Calculated properties

Crystal	Space group	Case	Method	Remark	Result
RbAgO	P4/nmm	-	revPBE+D3(BJ)	-	hole conductivity effective mass (directional harmonic mean) 3.194 m0
Al6Sb5As	Pm	+1.5% uniaxial strain along [100]	LDA	-	hole conductivity effective mass (directional harmonic mean) 0.171 m0
monoclinic NaCO2	P21/c	uniaxially strained by -1% along [010]	WC	doubtful	hole conductivity effective mass (directional harmonic mean) 5.715 m0
orthorhombic PbSi2C3	Imm2	uniaxially strained by +2.4% along [010]	PBE	doubtful	hole conductivity effective mass (directional harmonic mean) 0.896 m0
hexagonal Cs6CuAgO2	P-6m2	-	PBEsol	doubtful	hole conductivity effective mass (directional harmonic mean) 1.492 m0
Si2O3H2	R-3	+2.4% uniaxial strain along [0001]	rev-vdW-DF2	doubtful	hole conductivity effective mass (directional harmonic mean) 7.459 m0
monoclinic ScIn3Ga2N6	Cm	cell parameters taken from ScIn3Al2N6	SCAN	doubtful	hole conductivity effective mass (directional harmonic mean) 1.226 m0
trigonal Mg2SSe	P3m1	at 2 gigapascals	PBE	-	hole conductivity effective mass (directional harmonic mean) 0.650 m0
monoclinic CdMnSe2	Pm	-	LDA	doubtful	hole conductivity effective mass (directional harmonic mean) 0.397 m0
Ga4SnO8	C2/m	-	PBE	-	hole conductivity effective mass (directional harmonic mean) 2.960 m0
Mg2CdZnO4	Pm	-	PBE	-	hole conductivity effective mass (directional harmonic mean) 0.848 m0; polycrystalline shear modulus in the Voigt-Reuss-Hill approximation 36.74 GPa; E_VRH 99.21 GPa; Poisson's ratio ν_H in the Hill approximation 0.350; longitudinal wave speed c_L in a polycrystal 5.939 km/s
monoclinic Li5SbO5	C2/m	uniaxially strained by +3% along [001]	PBE+D3	doubtful	hole conductivity effective mass (directional harmonic mean) 2.114 m0
tetragonal Li4PH	I41/a	-	PBE	-	hole conductivity effective mass (directional harmonic mean) 1.295 m0
hexagonal ZrSiC2	P63mc	-	mBJ	-	hole conductivity effective mass (directional harmonic mean) 0.349 m0
tetragonal aluminum tantalate	P-4m2	-	PBEsol	doubtful	hole conductivity effective mass (directional harmonic mean) 0.987 m0
rhombohedral BaAl2B2O7	R32	-1.5% (0001) biaxial strain	revPBE+D3	doubtful	hole conductivity effective mass (directional harmonic mean) 5.532 m0